Simulation summary

[r2SCAN meta-GGA] (113) RaSrAuSi3 surface (Fmmm): surface energy = 0.81 J/m2
[r²SCAN+rVV10] (110) Li2Sn2Se3 surface (C2/m): surface energy = 0.35 J/m2
[r²SCAN+rVV10] Sr2Pd2Sb (C2/c), (11-3) surface: surface energy = 0.87 J/m2
[r2SCAN meta-GGA] Ra8In8O19 (Cm), (130) surface (remark: may be polar): surface energy = 0.88 J/m2
[r2SCAN meta-GGA] Mn5Co6Al (Cmmm), (100) surface: surface energy = 2.41 J/m2
[r2SCAN meta-GGA] Cd2Sn2As3P (C2), (100) surface (remark: may be polar): surface energy = 0.78 J/m2
[r2SCAN meta-GGA] (101) Ag2ZnGeTe4 surface (I-42m): surface energy = 0.25 J/m2
[r2SCAN meta-GGA] NaPd3B (P6/mmm), (10-11) surface: surface energy = 1.30 J/m2
[r2SCAN meta-GGA] Mg8In (I4/mmm), (411) surface (remark: perhaps lowered by a distortion): surface energy = 0.67 J/m2
[r2SCAN meta-GGA] (321) CaCu9Si2 surface (I4_1/amd): surface energy = 1.46 J/m2
[r2SCAN meta-GGA] (114) MnNi2 surface (I4_1/amd): surface energy = 2.24 J/m2
[r2SCAN meta-GGA] (001) Ho5ZnIn4 surface (P4/mmm): surface energy = 1.28 J/m2
[r2SCAN meta-GGA] Sr2ZnUO6 (P21/c), (111) surface (remark: perhaps lowered by a distortion): surface energy = 0.87 J/m2
[r²SCAN+rVV10] (110) CaSnSe2 surface (P4/mmm): surface energy = 0.46 J/m2
[r2SCAN meta-GGA] Cu2In2Se3S (C2), (11-1) surface: surface energy = 0.43 J/m2
[r2SCAN meta-GGA] (01-18) Mn3Co2 surface (R-3m): surface energy = 2.42 J/m2
[r2SCAN meta-GGA] (110) Fe2NiB surface (I-4): surface energy = 2.35 J/m2
[r2SCAN meta-GGA] (211) thallium magnesium trifluoride surface (Pm-3m): surface energy = 0.58 J/m2
[r2SCAN meta-GGA] (20-21) D019 Co3Pt surface: surface energy = 2.33 J/m2
[r2SCAN meta-GGA] (100) Y12Bi3PO28 surface (C2/m): surface energy = 0.99 J/m2
[r2SCAN meta-GGA] (110) TiTc2Sb surface (Fm-3m): surface energy = 2.09 J/m2
[r²SCAN+rVV10] (10-11) 27R-carborundum surface (remark: may be polar): surface energy = 3.57 J/m2 [expt.: SiC (hexagonal, P63mc): mean surface energy = 3 J/m²]
[r2SCAN meta-GGA] (211) B2 ZrPd surface: surface energy = 1.52 J/m2
[r2SCAN meta-GGA] (0001) ordered W0.875Mo0.125 surface (R-3m): surface energy = 3.71 J/m2